PET-OMat-S (machine-learned potential) predicts that Sc4PAsBi2 (space group P2/m) has a ΔHf of -1.0 eV per atom.
r²SCAN predicts that Ir2Ru (space group P-3m1) has a bulk modulus K of 365 GPa.